Computed values

PbFCl-type BaFI
functional: DFT (PBE)
electron effective mass m*: 0.52 m_0

W2Mo2S5Se3, sheet, +2.4% uniaxial strain in its plane, at right angles to a shortest lattice vector
functional: DFT (r2SCAN)
electron effective mass m*: 0.38 m_0

potassium zinc fluoride KZnF₃ (space group Pm-3m, #221), at the lattice parameters of KCdF₃
functional: DFT (PBE)
electron effective mass m*: 0.43 m_0

Sc₂O₂Se (space group I4/mmm, #139)
functional: DFT (PBE)
electron effective mass m*: 2.94 m_0